PBEsol run on Ag4Au4Pt (I4/mmm) finished: mean density of states in a window of roughly ±0.2 eV centred on EF = 0.276 states/eV per atom
r2SCAN run on Al3PtRu4Ti2(11-20) slab (R3m), film thickness 6.4 Å finished: mean density of states in a window of roughly ±0.2 eV centred on EF = 0.595 states/eV per atom
SOGGA run on Hf5RhSb2(101) slab (I4/mcm), film thickness 12.2 Å finished: mean density of states in a window of roughly ±0.2 eV centred on EF = 0.991 states/eV per atom
PBEsol run on W3Cr2 (P4/mmm), (110) surface, 8.6 Å film finished: mean density of states in a window of roughly ±0.2 eV centred on EF = 0.981 states/eV per atom